Within hybrid DFT (HSE06), the (11-20) surface of Na3Ca3GaP4 in P63mc (ending in Na (out of NaCaP) over CaP (out of NaCaP) and NaCaGaP2, from the bulk band edges) is found to have an ionization energy of 2.7 eV.
The (110) surface plane of AgInTeSe in I2_12_12_1, #24 (outermost layer AgInSe2, subsurface AgInTe2, from the bulk band edges) was studied in r2SCAN+rVV10, where its ionization energy equals 5.5 eV.
The (101) surface of Mg2HgCdSe4 in I-42m (ending in half a plane of Se over Hg, from the bulk band edges) was studied in hybrid DFT (HSE06), where its ionization energy equals 6.9 eV.
Within r2SCAN+rVV10, the (101) surface plane of AgPb4O4Cl in P4/n, #85 (outermost layer Pb, subsurface OCl and AgPb, from the bulk band edges) is found to have an ionization energy of 5.7 eV.